How well do first-principles methods describe TlVO2(TeO3) (Pna21)?

Density: experiment: 6.103 g/cm³ (single crystal, calculated from X-ray cell, X-ray diffraction) | calculated: r2SCAN 6.18 g/cm³